DFT results

- W₂Mo (#69): r2SCAN calculated bandgap energy 0.00 eV